According to r2SCAN+rVV10, Fr4 S4 V1 in P42/nmc has an electron effective mass in the ab plane of 2.9 m0 and an effective electron mass in the c direction of 5.5 m0.